Calculated properties

Ca4Rh7P6 (Im-3m) | r²SCAN | mean atoms-in-molecules (AIM) charge on Ca: 1.37 e | mean atoms-in-molecules (AIM) charge on Rh: -0.32 e | mean atoms-in-molecules (AIM) charge on P: -0.54 e
TaV6Al (Amm2) | r²SCAN | mean atoms-in-molecules (AIM) charge on Ta: -0.49 e | mean atoms-in-molecules (AIM) charge on V: 0.13 e | mean atoms-in-molecules (AIM) charge on Al: -0.26 e